Calculated properties

Calculations on Pt(001) on scheelite-type CaWO4(001) with r2SCAN+rVV10 with HSE06 band edges yield a φBn of 2.00 eV.
Calculations on Bi substituting for Si at the NiSi(001)/Si(001) interface (1.12×10¹⁴ cm⁻²) with r2SCAN meta-GGA (remark: a lone dopant may differ; an idealized interface; this method failed its lab check) yield an electron Schottky barrier height of 0.57 eV and a hole barrier height of 0.21 eV.